Calculated properties

transition-state theory on RPBE//r²SCAN+rVV10 predicts that the etch step (*O)2Si(OH)2 + HF(g) → (*O)SiF(OH)2 + *OH (HF breaking the Si-O back bond; once the site has reacted with 1 H2O) on SiO₂ (amorphous, OH surface density 4.1/nm²) (surface Si with pre-reaction bonds to O of 1.61, 1.63, 1.63 and 1.63 Å, of which the 1.63 Å one breaks, lateral cell area 1.45 nm²) (remark: r2SCAN+rVV10 missed its lab check on barriers; one patch of a glass that a learned potential made; one site of one small amorphous model; the surface is metastable, as it has a lower form) has a log10 of the reaction rate per free site in s⁻¹ from the gas phase at 1 Torr and 25 °C of -17.6, a log10 of the reaction rate per free site in s⁻¹ from the gas phase at 1 Torr and 250 °C of -9.2, a log10 of the reaction rate per free site in s⁻¹ from the gas phase at 1 Torr and 600 °C of -4.7, a common logarithm of the rate coefficient in s⁻¹ for crossing the barrier from the adsorbed state at 25 °C of -11.4 and a common logarithm of the rate coefficient in s⁻¹ for crossing the barrier from the adsorbed state at 250 °C of -1.4.

ωB97M-V//ωB97X-D3(BJ) gives gaseous FeO(OH)2 (name: dihydroxooxoiron) (remark: not checked against measurements; the double hybrid and the other functionals disagree) an EA_adiab of 2.85 eV.